DFT results

Hf2NH2 (P-3m1); r2SCAN; magnetic moment per atom 0.0 μB per atom
Li2O (Fm-3m); HSE06; magnetic moment per atom 0.0 μB per atom
CaRu2As2 (I4/mmm); r2SCAN; magnetic moment per atom 0.0 μB per atom
LiDyTi2O6 (Pmc21); r2SCAN (remark: 4f moments left out); magnetic moment per atom 0.0 μB per atom